Simulation summary

GGA-PBEsol gives Cd substituting for Sc in Sc2HfIn [P4/mmm] (1 in 16) a substitutional energy of 0.26 eV.
EV93 gives the (11-20) surface of Mg2Zn3SSe4 [R3m] (6.0 Å film) an E_vac − E_CBM of 2.91 eV.
HSE predicts that a Mn dopant on a Co site (next to 8 Co and 4 Cu) in orthorhombic Co5NiCu2 [Pmm2, orthorhombic] (on 1 of 20 sublattice sites) has an average DOS within approximately ±0.4 eV of the Fermi level of 0.281 states/eV per atom, a spin polarisation in the vicinity of the Fermi level of -20.25 %, a total spin magnetic moment of the cell of 42.99 μB and a max. atomic spin moment m_s of 3.736 μB.
LDA gives KLi2As [Pmmn] an incompressibility of 25 GPa.
r²SCAN gives Sn substituting for Sc (site 3 of 3) in B-type Sc2O3 [C2/m] (1 in 12) an a of 13.28 Å, a b-axis lattice constant of 3.202 Å, a c lattice constant of 8.019 Å, an average distance from the dopant site to its 6 nearest neighbors of 2.087 Å and a volume change per atom of 0.985 %.
WC predicts that a Na dopant on a Zn site in chalcopyrite ZnSiP2 (on 1 of 8 sublattice sites) has a total spin magnetic moment of the cell of 1 μB and a max. atomic spin moment m_s of 0.078 μB.
HSE predicts that the (0001) face of rhombohedral La2Pd6P [R-3m, rhombohedral] (22.6-Å-thick slab) has an average DOS within approximately ±0.2 eV of the Fermi level of 0.337 states/eV per atom.
PBEsol+DMFT predicts that tetragonal Mg3VRh4 [P4/mmm, tetragonal] has a largest lasting magnetic moment of any d shell in the paramagnetic regime of 0.532 μB, a largest instantaneous d-electron local moment of 1.921 μB and a mass enhancement factor of 1.313.
GGA-PBEsol gives the (110) face of half-Heusler CePtBi (9.6-Å-thick slab) a surface energy of 1.06 J/m2.
HSE predicts that cubic CsLi3Nb4S12 [Im-3, cubic] has a calculated band-gap energy of 0.29 eV.
MACE-MPA-0 (machine-learned potential) gives tetragonal LaAu2In2 [I4/mmm, tetragonal] (remark: without LO-TO splitting) a highest Γ-point phonon frequency of 140 cm-1.
GGA-PBEsol gives the (11-20) face of hexagonal BaZnGa [P63/mmc, hexagonal] (10.9-Å-thick slab) a work function φ of 2.94 eV.